Computed values

With PBEsol, we obtain for Sn5Pb3S2Se2Te4 (space group P1) a formation energy of -0.39 eV/atom. Calculations on neutral V_{Ge} (next to 2 Ge and 2 Si) in ordered Si0.5Ge0.4Sn0.1 (space group Imm2) (50-atom host supercell, chemical potentials taken from the elemental phases) with r2SCAN yield an E_f of 3.45 eV. Calculations on neutral H_{i} in cubic WO3 (32-atom simulation cell) with AM05 yield a cell spin magnetic moment of 0.936 Bohr magnetons and a maximum site-projected spin moment of 0.748 Bohr magnetons. With r2SCAN+rVV10, we obtain for a freestanding sheet of SnSSe (space group P6_3mc) (N = 2 layers) (remark: doubtful) an electron affinity χ of 5.58 eV. With PBEsol, we obtain for NaLi3Nb4O12 (sodium lithium niobium oxide) (space group R3) a theoretical density of 4.611 g cm⁻³, a nearest-neighbor distance averaged over all atoms of 1.938 Å, a cell parameter a of 5.238 Å, a c-axis length of 27.62 Å, a Li–neighbour distance averaged over the 6 closest atoms of 2.183 Å and a Na–neighbour distance averaged over the 6 closest atoms of 2.349 Å. Calculations on the (0001) face of C40 TaSi2 (space group P6_422) (6.6 Å thin film) with PBE yield an electronic DOS in a window of about ±0.2 eV centered on the Fermi energy of 0.824 states/eV per atom. Calculations on CdGeFe4O8 (space group F-43m) with MACE-MPA-0 (machine-learned potential) (remark: doubtful: the cell and its end members may not have kept one structure) yield an energy of mixing ΔE_mix (reference states: GeFe2O4 and CdFe2O4, both in space group Fd-3m) of 67.94 meV/atom. Calculations on a freestanding sheet of W2Mo2SeS3Te4 with r2SCAN yield a hole conductivity effective mass (directional harmonic mean) of 4.835 m_e and a ΔE_mix vs. isostructural 2D WMoS2Te2 and 2D WMoSe2Te2 of -1.816 meV/atom. With PBE, we obtain for ZrTa3C4 (space group P21/m) a compression modulus of 297 GPa. With PBEsol, we obtain for the (110) surface of Mn2CoPd (space group P4/mmm) (8.3 Å film) a surface energy σ of 2.17 J/m^2. With PBEsol, we obtain for a (0001)-cut slab of Co (≈12 Å thick, Co → Ru substitution at the outermost Co sites) a nearest-neighbor distance averaged over all atoms of 2.444 Å, a thickness between the outermost atoms of 10.11 Å and a nearest-neighbour distance from a substitution site to the rest of the slab of 2.511 Å. Calculations on Si2CGe (space group R3m) with PBE yield a cell parameter a of 3.449 Å and a c-axis length of 35.70 Å.